DFT results

crystal, system, method, remark, "Se 3d ΔBE (initial state, defective minus perfect crystal, 4-atom average at 2.3 Å from the defect center) [eV]", "Zn 2p ΔBE (initial state, defective minus perfect crystal, 12-atom average at 3.9 Å from the defect center) [eV]"
zinc blende ZnSe, "V(Zn) center, q = -2", r2SCAN, "such values missed their lab check, which had only other elements", -1.38, -0.79